First-principles data

According to r2SCAN meta-GGA, rhombohedral CuSiPS [R3m] has a mean atomic volume of 17.7 Å³ per atom. At the DFT (PBEsol) level, rhombohedral scandium yttrium gallium nitride Sc₃Y₂Ga₂N₇ [R3m] (+1.2% biaxial strain in the (0001) plane) shows a harmonic mean of the directional hole effective masses of 0.529 m0, a strain energy of 4.309 meV/atom and a ⟨σ∥⟩ (tension positive) of 5.076 GPa. At the DFT (PBEsol) level, trigonal Ag-Ni compound Ag₂Ni [P3̄m1] shows a mean atomic volume of 14.6 Å³ per atom. At the SevenNet-l3i5 (machine-learned potential) level, rhombohedral chromium hafnium vanadium nitride Cr₂HfVN₄ [R3m] shows a mean atomic volume of 9.4 Å³ per atom. According to r2SCAN meta-GGA, monoclinic Ge₄SSe₂Te [P2/m] (at 6 GPa) has a mean atomic volume of 20.8 Å³ per atom. According to DFT (PBEsol), hexagonal Ca₃Cu₃As₂Sb [P6̄2m] has a Hill shear modulus of 46.22 GPa, a polycrystalline Young's modulus (Hill) of 114.3 GPa, a C11 of 117.0 GPa, a C12 of 35.10 GPa, a C13 of 52.38 GPa and a C33 of 147.1 GPa. At the GFN1-xTB (tight binding) level, zinc-blende TiC [F-43m] shows a bulk modulus of 184 GPa. Experiment gives TiC (cubic, Fm-3m) a bulk modulus of 242 GPa (polycrystal, 293 K). According to r2SCAN+D3(BJ), Al2CF2 [R-3m] has a CBM effective mass of 0.48 m0. At the PET-OMAD-S (machine-learned potential) level, cubic Au₄GeSb₃ [Pm3̄m] shows a formation energy from the elements of 0.04 eV atom⁻¹. According to PET-OMAD-S (machine-learned potential), orthorhombic Zr₃Ti₃C₂N₄ [Pmm2] has a Hill shear modulus of 155.7 GPa, a polycrystalline Young's modulus (Hill) of 384.4 GPa, a Hill-averaged Poisson ratio of 0.234, a longitudinal sound velocity vl (polycrystalline) of 8.408 km/s, an isotropic aggregate VS of 4.954 km/s and a ΘD (elastic) of 738.4 K. At the PET-OMat-S+D3(BJ) (machine-learned potential) level, tetragonal indium gallium phosphide In₃GaP₄ [I4̄2m] (on the lattice of In3GaAs4) shows a C44 of 40.47 GPa, a Hill-averaged Poisson ratio of 0.155, a longitudinal sound velocity vl (polycrystalline) of 4.371 km/s, an isotropic aggregate VS of 2.792 km/s and a ΘD (elastic) of 304.2 K. According to AM05, orthorhombic Re-Ga compound Re₅Ga [Cmmm] has a mean density of states in a window of roughly ±0.2 eV centred on EF of 0.952 states/eV per atom.